Computed values

Within RPBE, Sn_Rh at the Σ5 (310)[001] STGB of CsCl-type RhAl (one solute per 0.84 nm² of boundary area) (remark: not checked against measurements) is found to have a segregation energy from a substitutional site in bulk RhAl (negative if bound) (most stable site) of -2.65 eV.